Zn₄Si₃GeN₈ in P1 was studied in r2SCAN, where its εs equals 9.5.

Within PBEsol, LiNbO3-type ZnTiO3 in R3c is found to have an εs of 37.3. In experiments on ZnTiO3 (R-3), the static permittivity is 19 (ceramic, at 10 GHz).